First-principles data

formula & symmetry & method & bulk modulus [GPa] \\
\hline
Be4SeO3 & P-43m & DFT-LDA & 164 \\